Computed values

| Compound | Symmetry | System | Method | Remark | Result |
|---|---|---|---|---|---|
| Ta2O5 | Pmmn | (010) surface, 6.6 Å film | PBEsol | - | IP 5.7 eV |
| Ir3Pt | Cmmm | - | vdW-DF-cx | - | mean density of states in a window of roughly ±0.4 eV centred on E_F 1.232 states/eV per atom |
| LaAu | - | slab cut parallel to the (110) plane, thickness ≈ 10 Å, Y substituted for the outermost La | PBEsol | - | average nearest-neighbour interatomic distance 2.969 Å; out-of-plane distance between the outermost atoms 7.688 Å; separation between a replacement atom and the closest atom in the rest of the thin film 2.900 Å |
| InAlO3 | P63/mmc | neutral V_In center, vs. pure elements, 30 atoms/cell | PET-OMat-S+D3(BJ) (machine-learned potential) | - | defect formation energy 8.5 eV |
| tetragonal rutile stannic oxide(100) | - | film thickness 9.7 Å | MACE-MPA-0 (machine-learned potential) | - | specific surface energy 1.1 J m-2 |
| K3ClI2 | C2/m | neutral I vacancy, under +2.4% of biaxial strain in the (11-20) plane (on the ordered crystal's own axes), 24-atom cell, from the pure elements | r2SCAN | doubtful: it includes the strain energy of another functional's geometry | defect formation energy 4.0 eV |
| BiSbSeTe2 | Cm | (010) surface, 4.2 Å film | PBEsol | - | average nearest-neighbour interatomic distance 2.712 Å; distance between the top and bottom atomic planes of the slab 4.191 Å; closest atom–atom distance 2.609 Å |
| TlGaGe2Te2 | R3m | - | LDA | - | isotropic shear modulus μ (Hill approximation) 20.47 GPa; Young's modulus (Voigt–Reuss–Hill average) 51.01 GPa; second-order elastic constant C11 79.43 GPa; second-order elastic constant C12 22.15 GPa; second-order elastic constant C13 14.93 GPa; second-order elastic constant C33 48.84 GPa |
| cadmium antimonide(100) | Pbca | film thickness 12.8 Å | r2SCAN | - | specific surface energy 0.4 J m-2 |
| TaNb3P4 | Cm | - | PBE | doubtful: it includes the strain energy of another functional's geometry | formation energy from the elements -1.0 eV/atom |
| CoIrPdNi5Si8 | Pm | - | r2SCAN | - | mean density of states in a window of roughly ±0.4 eV centred on E_F 0.265 states/eV per atom; ΔE_mix vs. Pm CoPd2Ni5Si8 and Pm CoIr2Ni5Si8 -3.020 meV atom⁻¹ |
| HfZrN2 | Pmma | O substituting for N (next to 4 Hf and 2 Zr), 1 in 16 | PBEsol | - | mean density of states in a window of roughly ±0.4 eV centred on E_F 0.253 states/eV per atom |